First-principles data

| crystal | space group | system | theory | average distance from each atom to its closest neighbor [angstrom] | minimum first-shell coordination distance d_min of Hf [angstrom] | longest center-to-vertex distance in the Hf coordination polyhedron [angstrom] |
|---|---|---|---|---|---|---|
| Hf4ZrN5 | Immm | +1.5% biaxial strain in the (001) plane, other dimensions held | r²SCAN | 2.262 | 2.236 | 2.299 |